When NiAu2 (space group Cmmm) (Cmmm order) is calculated with DFT (PBEsol) (remark: doubtful: it relaxed to a cell whose proportions differ from the given one's by over 8%), the R at 589 nm is 60.54 %, the refractive index n (λ = 589 nm) is 2.733, the extinction coefficient k at 589 nm is 3.710, the refractive index n (λ = 193 nm) is 1.507 and the extinction coefficient k at 193 nm is 1.598.
We ran HSE06+D3 on H3Se2 (space group P1) (at 1 GPa) and found that its cell volume per atom is 17 Å³ per atom.
When Cd5Zn3S7Te (space group Cm) is calculated with Stillinger-Weber (force field), the cell volume per atom is 24 Å³ per atom.
When MgCd2ZnTe4 (space group P-42m) is calculated with AM05, the polycrystalline shear modulus in the Voigt-Reuss-Hill approximation is 14.79 GPa, the Young's modulus (Voigt–Reuss–Hill average) is 39.90 GPa, the stiffness matrix element C11 is 57.19 GPa, the stiffness matrix element C12 is 36.74 GPa and the stiffness matrix element C13 is 37.69 GPa.